First-principles data

Au2CO3 in P21/m; TASK; electron effective mass: 0.92 mₑ
C$_4$H$_{10}$N$_2$O$_2$ in Pnma, (100) in-plane biaxial strain of +1.6%, no out-of-plane cell relaxation; r²SCAN+D3(BJ); electron effective mass: 2.39 mₑ
CaNiO$_3$ in P6$_3$mc; r²SCAN+rVV10; electron effective mass: 1.92 mₑ
PbZnS2 in I-42d; PBEsol (remark: doubtful); electron effective mass: 0.44 mₑ